Simulation summary

[MACE-MPA-0 (machine-learned potential)] tetragonal PbCuO2 in P4/mmm: volume = 14.2 Å^3/atom
[SevenNet-l3i5 (machine-learned potential)] orthorhombic Ag6GaSb in Pmm2: volume = 18.9 Å^3/atom